DFT results

HSE run on wurtzite GaN (space group P63mc), Be on Ga's site next to Mn on Ga's site, charge +1, spin 1, about Cs symmetry, nucleus: Ga with 4 N at 1.93 to 2.02 Å, 3.2 Å from the atom with the most spin, mean of 2 alike finished: e²qQ/h for ⁶⁹Ga = 23.0 MHz, asymmetry parameter η = 0.20, site spin magnetisation (Voronoi-cell integration) = 0.007 electrons, integrated s spin density inside the atomic PAW sphere = 0.003 electrons, local p-channel spin population (PAW-sphere projection) = 0.005 electrons
DD-PBE0 on HSE06 geometries run on beta-Ga2O3 (space group C2/m), S on O's site next to S on O's site, charge +1, spin 1/2, on the O site with 3 Ga at a mean 1.91 Å and the O site with 3 Ga at a mean 1.91 Å, about Ci symmetry, nucleus: Ga with 5 O at 1.91 to 2.12 Å and 1 S at 2.31 Å, 2.31 Å from the atom with the most spin, mean of 2 alike (remark: this charge is never the stable one) finished: e²qQ/h for ⁶⁹Ga = -12.7 MHz, site spin magnetisation (Voronoi-cell integration) = -0.002 electrons